C15 ZrZn2 [Fd-3m, no. 227] by r2SCAN → formation energy -0.4 eV atom⁻¹; vs observed: formation enthalpy -148 kJ/mol (298 K)